Calculated properties

Mn₃Co₃AsP₂ (P6̄2m)
functional: PBE
V/N: 11.9 Å3/atom

ordered Si₂.₅Ge₀.₅N₄ (Pm)
functional: HSE06@PBE
computed largest energy gap near the Fermi level: 5.637 eV
computed HOMO-LUMO gap: 5.637 eV

CsCl-type RuAl, neutral aluminum-on-ruthenium antisite defect (AlRu), 32-atom cell, Ru-rich growth conditions
functional: PBE
remark: doubtful: it includes the strain energy of another functional's geometry
defect formation enthalpy ΔHf: 1.50 eV

molybdenum chromium nitride Mo₃CrN₄ (P6̄m2)
functional: LDA
remark: doubtful: it includes the strain energy of another functional's geometry
formation energy: -0.84 eV/atom

Ti₂CTe₂ (I4/mmm)
functional: r²SCAN+rVV10
V/N: 22.6 Å3/atom

hexagonal close-packed Ti(0001) slab, 11.6 Å slab
functional: PBEsol
E_surf: 2.15 J m⁻²
experiment: Ti (P63/mmc): mean surface energy = 1.7 J/m²

Bi2Sb2SeTe5 (C2/m), sheet, 3 layers
functional: PBEsol+D3
computed minimum direct band gap: 0.313 eV

3R-MoS₂ (R3m), 2D sheet, thickness of 2 layers
functional: CHGNet 0.3.0+D3(BJ) (machine-learned potential)
cleavage energy: 0.47 J m⁻²